Computed values

## MgBa2Te2F2 in P-4m2, #115
HSE06 results
D_calc: 4.956 g cm⁻³
average distance from each atom to its closest neighbor: 2.730 Å
lattice parameter a: 4.447 Å
lattice parameter c: 10.03 Å
mean distance between the magnesium site and the 4 closest atoms: 2.818 Å

## GeSe in Pmmn
rVV10 results
D_calc: 5.171 g cm⁻³
average distance from each atom to its closest neighbor: 2.691 Å
lattice parameter a: 4.018 Å
unit-cell parameter b: 5.780 Å
lattice parameter c: 4.193 Å
mean distance between the selenium site and the 3 closest atoms: 2.759 Å
experiment: GeSe (Pnma): density 5.6 g/cm³